Computed values

Boltzmann equation in r2SCAN run on Mg2TiO3 [R-3m] finished: Wigner coherence term as a fraction of the total lattice thermal conductivity at 300 K (r2SCAN, Boltzmann transport) = 2.00 %, max/min LTC anisotropy at 300 K (DFT-r2SCAN + BTE) = 1.90, lowest directional κL at 300 K (r2SCAN, phonon BTE) = 22.37 W m⁻¹ K⁻¹, ⟨Γ/ω⟩ (phonon BTE, r2SCAN, 300 K) = 0.40 %, lattice thermal conductivity (κxx + κyy + κzz)/3 at 300 K in r2SCAN = 35.9 W m⁻¹ K⁻¹
DFT-r2SCAN run on Ra6Hf5TiO18 [C2/m] finished: magnetic moment per atom = 0.0 Bohr magnetons per atom
DFT-r2SCAN run on rhodium orthovanadate [I41md] finished: magnetic moment per atom = 0.0 Bohr magnetons per atom
DFT-r2SCAN run on PtHfO4 [P2/c] finished: mass per unit volume = 10.43 g/cm³, E_compound − E_competing phases = 89 meV atom⁻¹, cohesive energy = 6.03 eV/atom